DFT results

According to PET-OMat-S (machine-learned potential), CoPd3Sr2Zn4 (P-4m2) has a bulk modulus K of 70 GPa.
At the LDA level, TiMnIrGe (F-43m) shows a bulk modulus K of 260 GPa.
According to PET-OMat-S (machine-learned potential), Ag2Gd2In (P4/mbm) (at the lattice parameters of Gd2Ni2In) has a bulk modulus K of 118 GPa.
At the MACE-MPA-0 (machine-learned potential) level, Al2As3In4N3 (P3m1) shows a bulk modulus K of 83 GPa.
At the PET-OMat-S (machine-learned potential) level, CrFe2Ru (P4mm) (remark: not the ground state) shows a bulk modulus K of 170 GPa.
At the PBEsol level, HgMgP4Sn2 (I-4) shows a bulk modulus K of 63 GPa.
At the PET-OMat-S (machine-learned potential) level, AgNiSn6 (P3) shows a bulk modulus K of 52 GPa.
According to PET-OMat-S (machine-learned potential), BrINa2 (P4/mmm) has a bulk modulus K of 15 GPa.
According to PET-MAD-S 1.6 (machine-learned potential), RhSSb (Pmn21) has a bulk modulus K of 123 GPa.
At the MACE-MPA-0 (machine-learned potential) level, Fe2Ni7 (P-31m) shows a bulk modulus K of 194 GPa.
According to r2SCAN, As4BIn3 (Cm) has a bulk modulus K of 66 GPa.
At the PBEsol level, Cr3IrN (Pm-3m) shows a bulk modulus K of 326 GPa.
At the MACE-MPA-0 (machine-learned potential) level, Au2SrZn2 (P4/nmm) (at the lattice parameters of SrAu2Al2) shows a bulk modulus K of 60 GPa.
At the r2SCAN level, AsGePPbSn (P1) shows a bulk modulus K of 47 GPa.
At the r2SCAN level, B2CaS4 (Cccm) shows a bulk modulus K of 54 GPa.
According to PET-MAD-S 1.6 (machine-learned potential), NaAuSe (P63/mmc) has a bulk modulus K of 41 GPa.
At the r2SCAN level, AgAuSn (F-43m) shows a bulk modulus K of 84 GPa.
At the r2SCAN level, Ta7Ir (Pm-3) shows a bulk modulus K of 230 GPa.
At the MACE-MPA-0 (machine-learned potential) level, AlCoRuZr (F-43m) shows a bulk modulus K of 182 GPa.
According to MACE-MPA-0 (machine-learned potential), Co5Mo2Pt (Amm2) has a bulk modulus K of 248 GPa.
At the r2SCAN level, Sc3Cu2Cd (P4/mmm) shows a bulk modulus K of 86 GPa.
At the HISS level, Nb (Fd-3m) shows a bulk modulus K of 195 GPa. As measured, Nb (Im-3m) has a bulk modulus of 170.2 GPa (300 K).
According to MACE-MPA-0 (machine-learned potential), Ag3AuTi3 (Amm2) has a bulk modulus K of 119 GPa.
At the MACE-MPA-0 (machine-learned potential) level, In4Pb (P-3m1) shows a bulk modulus K of 32 GPa.
According to SevenNet-0 (machine-learned potential), Co3GeHf2 (P63/mmc) has a bulk modulus K of 189 GPa.
According to MACE-MPA-0 (machine-learned potential), Zr6GaN (R-3) has a bulk modulus K of 109 GPa.
According to PET-OMat-S (machine-learned potential), ZrNi2Cd3 (P6/mmm) has a bulk modulus K of 106 GPa.
At the PBEsol level, Gd3OZn (R-3m) shows a bulk modulus K of 81 GPa.
According to PBEsol, AgF4La (P4/mmm) has a bulk modulus K of 75 GPa.
According to SevenNet-l3i5 (machine-learned potential), CoCu5Pt4 (C2/m) has a bulk modulus K of 180 GPa.
According to r2SCAN, Zr7Te (Fm-3m) has a bulk modulus K of 97 GPa.
According to PET-OMat-S (machine-learned potential), Ba3Cu4La (P4/mmm) has a bulk modulus K of 29 GPa.